First-principles data

r²SCAN+rVV10 shifted to the HSE06 gap predicts that tetradymite (Bi14Te13S8) (R-3) has a calculated onset above band gap of 0.38 eV, an onset of direct absorption at 10 per μm of 1.73 eV, a direct absorption at 589 nm of 36 per μm and an efficiency of an ideal solar cell 0.5 μm thick by direct absorption of 21.2 %.

r2SCAN meta-GGA gives the Pr-Mn-Sn compound Pr$_{3}$Mn$_{4}$Sn$_{4}$ (Immm) a resistivity times mean free path along worst axis of 43.3 ×10⁻¹⁶ Ω m².

r2SCAN meta-GGA predicts that Hf4AlN2 (Cmcm) has a shear modulus of 106 GPa, a Young's modulus of 267 GPa, a Poisson ratio of 0.26, a density of 12.1 g/cm³, a hydrostatic bulk modulus of 185 GPa and a universal anisotropy index of 0.47.

r²SCAN+rVV10 gives C9H12OS5 (P-1) a mean electron mass of 3.40 m_e.